The (100) surface of PbSn3O8 (space group Cmmm) (6.8 Å film) was studied in GGA-PBEsol, where its surface energy equals 0.96 J/m2.

The (0001) surface of beta-Ge3N4 (space group P63/m) (4.6 Å film) was studied in PBE+D3(BJ) (remark: doubtful: it includes the strain energy of another functional's geometry), where its surface energy equals 2.24 J/m2.

The (11-20) surface of Si3C (space group R3m) (6.6 Å film) was studied in GGA-PBEsol, where its surface energy equals 1.13 J/m2.

the (10$\bar{1}$0) In3 Ni2 surface (space group P$\bar{3}$m1) (3.8 Å thick film) was studied in GGA-PBEsol, where its surface energy equals 1.41 J/m2.

The (001) surface of rock-salt ZrN (space group Fm-3m) (6.8 Å film) was studied in PET-OMat-S (machine-learned potential), where its surface energy equals 1.15 J/m2.

The (110) surface of half-Heusler TaFeSb (space group F-43m) (10.5 Å film) was studied in SCAN (remark: doubtful: it includes the strain energy of another functional's geometry), where its surface energy equals 2.36 J/m2.

Within PET-OMAD-S (machine-learned potential), the (110) ordered Ba$_{0.5}$Sr$_{0.5}$O surface (space group P4/mmm) (5.4 Å thick film) is found to have a surface energy of 0.37 J/m2.

Within MACE-MPA-0 (machine-learned potential), the (010) ordered W$_{0.5}$Mo$_{0.5}$ surface (space group Cmmm) (8.9 Å thick film) is found to have a surface energy of 3.03 J/m2.

the (11$\bar{2}$0) ordered Ga$_{0.6}$Al$_{0.4}$P surface (space group R3m) (7.8 Å thick film) was studied in GGA-PBEsol (remark: doubtful: it includes the strain energy of another functional's geometry), where its surface energy equals 0.91 J/m2.

Within GGA-PBEsol, the (110) Co2 Fe1 Pt3 surface (space group P4/mmm) (3.8 Å thick film) is found to have a surface energy of 2.48 J/m2.

the (10$\bar{1}$0) Ge6 Pb2 Si3 Sn1 surface (space group P31m) (12.4 Å thick film) was studied in GGA-PBEsol, where its surface energy equals 0.58 J/m2.

the (100) Au3 Cu1 Sn4 surface (space group C2/m) (16.2 Å thick film) was studied in PW91 (remark: doubtful: it includes the strain energy of another functional's geometry), where its surface energy equals 0.91 J/m2.